Calculated properties

When KGeAsI2 (#187) (at 1.5 GPa) is calculated with PET-MAD-S 1.6 (machine-learned potential), the volume is 33.9 Å³ per atom.
When Mg2ZnO3 (P-3m1) (+2% uniaxial strain along [0001]) is calculated with PBE (remark: without LO-TO splitting), the top optical phonon is 593 cm⁻¹.
We ran r2SCAN on W2Ta (#69) (+0.75% biaxial strain in the (001) plane) and found that its volume is 16.6 Å³ per atom.
When Pt8GeSi3 (P2/m) (+1% biaxial strain in the (001) plane) is calculated with PET-OMAD-S (machine-learned potential), the energy relative to the unstrained cell is 2.666 meV/atom and the mean in-plane stress, positive in tension is 2.707 GPa.
When PtNi (#156) (+1.6% biaxial strain in the (11-20) plane) is calculated with PBE, the volume is 13.9 Å³ per atom.
When corundum divanadium trioxide (+3% shear strain between [0001] and [1-100]) is calculated with CHGNet 0.3.0 (machine-learned potential) (remark: doubtful: it relaxed to a cell whose proportions differ from the given one's by over 8%), the energy relative to the unstrained cell is 0.571 meV/atom and the shear stress is 0.671 GPa.
We ran PBEsol on ordered Al2.5In0.5N2As (#8) (+2.4% uniaxial strain along [001]) and found that its lattice constant a is 12.43 Å, its lattice constant b is 3.455 Å, its lattice constant c is 8.405 Å, its density is 4.360 g/cm³, its mean distance to the nearest neighbour is 2.019 Å and its shortest distance from In to its first shell of neighbours is 2.120 Å.
We ran PBEsol on TiWRh2 (P4/mmm) (-0.8% biaxial strain in the (001) plane) and found that its lattice constant a is 2.760 Å, its lattice constant c is 7.513 Å, its density is 12.70 g/cm³, its mean distance to the nearest neighbour is 2.706 Å, its shortest distance from Ti to its first shell of neighbours is 2.703 Å and its longest distance from Ti to its first shell of neighbours is 2.760 Å.